{"formula": "Ti2MoAu", "sg": "P4/mmm", "xc": "PBEsol", "phonon-limited resistivity at 300 K [μΩ cm]": 26.5}
{"formula": "TaCr7", "sg": "I4/mmm, no. 139", "xc": "r2SCAN", "volume [Å³ per atom]": 12.2}
{"formula": "hawleyite (cadmium monosulfide)", "experimental value": "band gap 2.42 eV (sphalerite, 298 K)", "xc": "LDA", "calculated smallest direct gap [eV]": 0.952}
{"formula": "chromium(VI) fluoride (CrF6)", "sg": "R-3, no. 148", "case": "at 4 GPa", "xc": "LDA", "remark": "without LO-TO splitting", "highest zone-center phonon [cm⁻¹]": 718}
{"formula": "ZnGaAsS", "sg": "R3m, no. 160", "xc": "r2SCAN", "volume [Å³ per atom]": 21.3}
{"formula": "Sc2PbSnO6", "sg": "R3, no. 146", "case": "+3% biaxial strain in the (0001) plane, other dimensions held", "xc": "optB88-vdW", "energy relative to the unstrained cell [meV/atom]": 25.34, "mean in-plane stress, positive in tension [GPa]": 9.934}
{"formula": "BaCu2Si", "sg": "R-3m, no. 166", "xc": "MACE-MPA-0 (machine-learned potential)", "remark": "without LO-TO splitting", "highest zone-center phonon [cm⁻¹]": 281}
{"formula": "Ag3TaSSe3", "sg": "R3m, no. 160", "xc": "HSE06", "formation energy [eV per atom]": -0.57}